DFT results

DFT (r2SCAN) run on tetragonal Y₆CuAl₂ (P4₂/mnm) finished: energy of formation = -0.2 eV/atom
DFT (r2SCAN) run on monoclinic SnSiO₃ (P2/c) finished: energy of formation = -2.3 eV/atom
DFT (r2SCAN) run on tetragonal SrRhIrSn₂ (P4/nmm) finished: energy of formation = -0.6 eV/atom
DFT (r2SCAN) run on HfNbN2 (Pbcm) finished: energy of formation = -1.6 eV/atom